First-principles data

unsupported (001) nanosheet comprising 6 cationic layers of orthorhombic Pca21-HfO₂, polar axis c, with 1 HCl taken up on each face per 26 Å² cell, faces named by its polarization as cut by HSE06 on r²SCAN+rVV10 geometries (remark: not checked against measurements; the film left that phase as it relaxed, and what it became depends on the search; sensitive to the arrangement of H; the k-mesh can miss a band edge) → ionization potential E_vac − E_VBM at the positively polarized surface 8.59 eV, ionization energy of the negative polar surface 8.02 eV, E_ea (positively polarised face) 3.35 eV, electron affinity (EA) on the face with negative polarisation charge 2.78 eV, calculated band-gap energy (counting any surface states) 5.24 eV